First-principles data

ordered HfS₁.₅Se₀.₅ (P3m1), neutral vacancy on the Se sublattice, 24-atom cell
functional: r²SCAN+D3(BJ)
total magnetization of the cell: 0.000 Bohr magnetons
maximum site-projected spin moment: 0.000 Bohr magnetons

Rb₂Al₂As₂O₇ (Imm2), substitutional N on the O site (3-fold site), 7.14% N
functional: DFT (PBEsol)
total magnetization of the cell: 1 Bohr magnetons
maximum site-projected spin moment: 0.555 Bohr magnetons

ordered Sc₀.₅In₀.₅N (R3̄m), neutral vacancy on the N sublattice, 28-atom cell
functional: RPBE
remark: doubtful
total magnetization of the cell: 0.281 Bohr magnetons
maximum site-projected spin moment: 0.027 Bohr magnetons

Si-XII, neutral interstitial H, 32-atom cell
functional: optB88-vdW
remark: doubtful
total magnetization of the cell: 0.001 Bohr magnetons
maximum site-projected spin moment: 0.000 Bohr magnetons

Y₄SeSTe₄ (Imm2), substitutional Bi on the Te site (site 1 of 2), 1 in 12
functional: r2SCAN meta-GGA
total magnetization of the cell: 1 Bohr magnetons
maximum site-projected spin moment: 0.241 Bohr magnetons

willemite-II Si3N4 (I-43d), neutral N interstitial, 56-atom cell
functional: DFT (PBEsol)
total magnetization of the cell: 1 Bohr magnetons
maximum site-projected spin moment: 0.216 Bohr magnetons

In₅AlP₆ (P4̄m2), neutral antisite In on the P sublattice (site 3 of 3), 24-atom cell
functional: r²SCAN+D4
total magnetization of the cell: 0.000 Bohr magnetons
maximum site-projected spin moment: 0.000 Bohr magnetons

rock-salt SnSe, neutral antisite Sn on the Se sublattice, 32-atom cell
functional: HSE06 hybrid DFT
remark: doubtful
total magnetization of the cell: 0.142 Bohr magnetons
maximum site-projected spin moment: 0.010 Bohr magnetons

As2Te3, S substituting for As (6-fold site) in a sheet, 1 in 12
functional: DFT (PBEsol)
remark: doubtful
total magnetization of the cell: 0.472 Bohr magnetons
maximum site-projected spin moment: 0.076 Bohr magnetons

LaYAl₂O₆ (Imm2), substitutional Cd on the Al site, 1 in 8
functional: DFT (PBE)
total magnetization of the cell: 1 Bohr magnetons
maximum site-projected spin moment: 0.102 Bohr magnetons

BiI (P1̄), substitutional Te on the I site (site 4 of 4), 1 in 16
functional: PBE+D3(BJ)
remark: doubtful: the moment doesn't fit the electron count, so bands are partly filled on this k-mesh
total magnetization of the cell: 0.777 Bohr magnetons
maximum site-projected spin moment: 0.216 Bohr magnetons

ordered Cs₀.₇₅Rb₀.₂₅F (Pm3̄m), neutral vacancy on the F sublattice (next to 6 Cs), 32-atom cell
functional: r²SCAN+D3(BJ)
total magnetization of the cell: 1 Bohr magnetons
maximum site-projected spin moment: 0.023 Bohr magnetons

SnBi₂Te₄, substitutional I on the Te site (6-fold site) in a sheet, 6.25% I
functional: r2SCAN meta-GGA
remark: doubtful: the moment doesn't fit the electron count, so bands are partly filled on this k-mesh
total magnetization of the cell: 0.778 Bohr magnetons
maximum site-projected spin moment: 0.040 Bohr magnetons

Ga3Al3P5As (P3m1), neutral P vacancy (site 3 of 5), 36-atom cell
functional: DFT (PBEsol)
remark: doubtful: the moment doesn't fit the electron count, so bands are partly filled on this k-mesh
total magnetization of the cell: 0.875 Bohr magnetons
maximum site-projected spin moment: 0.074 Bohr magnetons

InGa₃Al₂N₆ (P3m1), neutral vacancy on the Ga sublattice (site 2 of 3), 36-atom cell
functional: PBE+D3(BJ)
total magnetization of the cell: 3 Bohr magnetons
maximum site-projected spin moment: 0.724 Bohr magnetons

ZrSiO4 (C2), Ga substituting for Si, 25% Ga
functional: r2SCAN meta-GGA
total magnetization of the cell: 1 Bohr magnetons
maximum site-projected spin moment: 0.405 Bohr magnetons